Simulation summary

[r2SCAN+rVV10 with HSE06 band edges] trigonal HfSe2 (0001) with a hexagonal ZnO (0001)A overlayer: VBO (ZnO relative to HfSe2) = -2.06 eV, CBO (ZnO relative to HfSe2) = -0.539 eV
[r2SCAN+rVV10 with HSE06 band edges] cubic Mg2Ge (111) with an α-CaF2 (111) overlayer: VBO (CaF2 relative to Mg2Ge) = -7.35 eV, CBO (CaF2 relative to Mg2Ge) = 1.72 eV
[r2SCAN+rVV10 with HSE06 band edges] trigonal CaZn2P2 (0001) with a tetragonal Sr2ZnN2 (110) overlayer: VBO (Sr2ZnN2 relative to CaZn2P2) = -1.24 eV, CBO (Sr2ZnN2 relative to CaZn2P2) = -1.12 eV
[r2SCAN+rVV10 with HSE06 band edges] P-3m1 HfS2(0001) on P63/m Si3N4(0001): VBO (HfS2 relative to Si3N4) = -0.578 eV, CBO (HfS2 relative to Si3N4) = -4.52 eV